Task: estimate the r²SCAN result for Al<sub>2</sub>O<sub>3</sub>/Ru(10-11) interface with hcp Ru and a thin melt-quenched Al<sub>2</sub>O<sub>3</sub> layer (52 at./nm² overlayer, 2-sample average, termination with as-cut d<sub>12</sub> = 0.34 Å, surface cell A = 105 Å²) (remark: a learned potential made the layer).
Answer: mean Ru-Al bond length between added atoms and the substrate 2.77 Å and mean Ru-O bond length between added atoms and the substrate 2.21 Å